DFT results

DFT-r2SCAN gives an O vacancy near the interface of monoclinic-phase HfO$_{2}$(001) on an amorphous SiO$_{2}$ layer (0.6 Å deep in the a-SiO$_{2}$ layer measured from interface 2, bonded to 1 Hf and 1 Si) (remark: one site in one model; one charge is only metastable; the same calculation in HSE06 missed its lab check) a thermodynamic transition level ε(-1/-2) referenced to the valence band maximum of monoclinic HfO$_{2}$ of 5.01 eV.